{"compound": "Y6Ag2Ge", "space_group": "P-62m, No. 189", "method": "r²SCAN", "G [GPa]": 17.7, "E-modulus [GPa]": 48.2, "transverse contraction ratio": 0.36, "crystallographic density Dx [g/cc]": 5.60, "bulk modulus (K) [GPa]": 58.4, "universal anisotropic index": 2.7}
{"compound": "Zr2N", "space_group": "P42/mnm, No. 136", "method": "r²SCAN", "G [GPa]": 71.5, "E-modulus [GPa]": 190, "transverse contraction ratio": 0.33, "crystallographic density Dx [g/cc]": 6.74, "bulk modulus (K) [GPa]": 184, "universal anisotropic index": 8.2}
{"compound": "La3YN4", "space_group": "P2/c, No. 13", "method": "r²SCAN", "G [GPa]": 66.3, "E-modulus [GPa]": 171, "transverse contraction ratio": 0.29, "crystallographic density Dx [g/cc]": 6.61, "bulk modulus (K) [GPa]": 134, "universal anisotropic index": 0.49}
{"compound": "Mg2AgGaAl", "space_group": "P21/m, No. 11", "method": "r²SCAN", "G [GPa]": 18.2, "E-modulus [GPa]": 49.8, "transverse contraction ratio": 0.37, "crystallographic density Dx [g/cc]": 4.44, "bulk modulus (K) [GPa]": 61.1, "universal anisotropic index": 7.9}